Calculated properties

## ordered Zr$_{0.5}$Ti$_{0.5}$Te$_{3}$ (space group #2)
DFT (LDA) results
remark: doubtful: it includes the strain energy of another functional's geometry
E$_{mix}$ (ref. ZrTe$_{3}$ and TiTe$_{3}$, both P21/m): 8.979 meV/atom